First-principles data

tetragonal CaSnS2 (I41/amd, no. 141), start: r²SCAN / GW (G0W0 from r2SCAN) / theoretical energy gap: 1.14 eV
trigonal LiCeCo2P2 (P-3m1, no. 164) / r2SCAN / theoretical energy gap: 0.00 eV
monoclinic K2PdI2Br4 (C2/m, no. 12) / HSE06 / theoretical E_g^dir: 1.01 eV
tetragonal Na3MgPd2Hg4 (P4/mbm, no. 127), wavelength: 633, thickness: 10 / PBEsol, from the optical spectrum / free-carrier plasma frequency ω_p: 4.10 eV